Computed values

wurtzite AlN with Ca on 4.17% of the cation sites and Hf on 4.17% of the cation sites, stress-free, one quasi-random Al44Ca2Hf2N48 cell, uniform polarization reversal through the layered hexagonal structure; HSE06 on r2SCAN+rVV10 geometries; calculated E_g (at the transition state): 4.0 eV